BaAl(BO3)F2 (P-62c), Ba vacancy, in the growth that favours it most by r2SCAN with HSE06 band edges -> formation energy with Fermi level in mid gap 0.51 eV
Y2O2(CN2) (P63/mmc), (10-10) surface, ending in half a plane of CN2 over YO, from the bulk band edges by DFT-HSE06 -> ionization potential 6.67 eV
Sr3Al4O9 (P-1, No. 2) by DFT-r2SCAN -> energy above hull 0.0 meV/atom, cohesive energy 6.13 eV/atom, density 3.72 g/cm³
Sr6IrZn (C2/m, No. 12) by r2SCAN+rVV10 -> computed layer band gap 0.00 eV
MnSbSe4 (P2/m, No. 10) by r2SCAN+rVV10 -> states at Fermi level with spin-orbit coupling 0.36 per eV per atom
CaCuAs (P63/mmc, No. 194), Co substitutional on Cu by r2SCAN with HSE06 band edges (remark: further charges may be stable) -> unpaired electrons (charge 0) 2, unpaired electrons (charge -1) 1
Ba2Mg(BO3)2 (R-3m, No. 166) by r2SCAN with HSE06 band edges (remark: only lower bounds) -> p type limit above valence band 0.36 eV, n type limit below conduction band 1.85 eV
Ba3MgSb2O9 (P63/mmc, No. 194), N substitutional on O, site 6h at 0.52 0.04 0.25 by r2SCAN with HSE06 band edges -> emission width at 300 K (electron capture at charge 0) 0.68 eV